Within LDA, the (11-20) surface of trigonal Si2CGe (P3m1, trigonal) (3.5 Å film) is found to have an electron affinity of 4.3 eV.

Within PBE0@PBE, a 2D slab of monoclinic GaTe (C2/m, monoclinic) (2 layers) is found to have an electron affinity of 3.1 eV.

Within HSE06, the (001) surface of monoclinic RbAgHfTe3 (P2_1/m, monoclinic) (10.0 Å film) is found to have an electron affinity of 4.0 eV.

Within HSE06@PBE, the (010) surface of monoclinic NaOH (P2_1/m, monoclinic) (8.4 Å film) is found to have an electron affinity of 1.4 eV.